Formula & Symmetry & System & Theory & Result & experimental value \\
\hline
Nb2WTa2 & I4mm, #107 & - & r²SCAN & product of resistivity and electron mean free path along the c direction 6.369 10⁻¹⁶ Ω m² & - \\
V2ZrC & Cmcm, #63 & - & r²SCAN+SOC & DOS within ~0.2 eV of EF 0.691 states/eV per atom & - \\
AlP & P42/mnm, #136 & -1.5% biaxial strain in the (100) plane & evGW@r²SCAN & calculated minimum vertical band gap 3.199 eV & unstrained AlP (F-43m): smallest direct gap = 3.6 eV (298 K) \\
Cu3Rh & Pmmm, #47 & on the lattice of AuCu3 & SCAN & calculated energy band gap 0.00 eV & - \\
InGaAlSbP4 & Pm & - & HSEsol & calculated energy band gap 0.00 eV & - \\
CdAu2SiSeTe3 & Cm, #8 & - & HSE06 & heat of formation -0.22 eV atom⁻¹ & - \\
InGa2PSb2 & P3m1 & at 2 GPa & PBEsol & calculated energy band gap 0.00 eV & - \\
NiV3Hf2 & R-3m, #166 & on the lattice of Ta2V3Ni & r²SCAN & calculated energy band gap 0.00 eV & - \\